Ac2GaVO6 [I4/m] by HSE → calculated smallest direct gap 2.90 eV, D<sub>calc</sub> 9.00 g/cm^3, ΔE vs. competing phases 4 meV atom⁻¹